r2SCAN gives the 90-degree Shockley partial in aluminum antimonide (AlSb) (F4̄3m) (Burgers vector 1/6⟨112⟩, line along ⟨110⟩, glide plane (111), core structure: glide set, with the double-period reconstruction, dipole array with cores 21 Å apart) (remark: not checked against measurements) a shortest Al-Sb bond (at the Sb core) of 2.61 Å, a longest Al-Sb bond (at the Sb core) of 2.79 Å and a Sb-Sb bond length (at the Sb core) of 2.90 Å.